First-principles data

[r2SCAN+SOC] Ca2AgZn3Sn4 (C222), gallium dopant on a tin site (site 2 of 3), 1 of 12 replaced: density of states within about 0.4 eV of the Fermi level = 0.251 states/eV per atom
[HSE12] Zr2Ti3Si4 (P2_1/c): density of states within about 0.4 eV of the Fermi level = 0.408 states/eV per atom